Calculated properties

compound & system & functional & remark & result \\
\hline
product-side complex in the gas-phase protolytic ligand exchange Pt(CH2CHCH2)2 + CH3CH2OH → Pt(CH2CHCH2)(CH3CH2O) + CH3CHCH2 & singlet state & PBE0-D3(BJ)//ωB97X-D3(BJ) & not checked against measurements & 298 K enthalpy referenced to the isolated reactants -11.1 kJ mol⁻¹ \\
gas-phase oxidative addition Ir(EtCp)(CO) + H2O → IrH(EtCp)(OH)(CO) & - & transition-state theory with Eckart tunneling on ωB97M-V//ωB97X-D3(BJ) & this method missed its lab check on rates; needs a change of spin, so may be far slower; another path, which needs no crossing of spins, may set the rate; overstated, as the saddle lies below the reactants; may be far slower at low pressure; strong spin-orbit coupling is left out & log10 P_rxn (per collision, singlet channel, T = 100 °C, high-pressure limit) -2.0; log10 P_rxn (per collision, singlet channel, T = 200 °C, high-pressure limit) -2.7; log10 P_rxn (per collision, singlet channel, T = 300 °C, high-pressure limit) -3.2; log10 P_rxn (per collision, singlet channel, T = 400 °C, high-pressure limit) -3.5 \\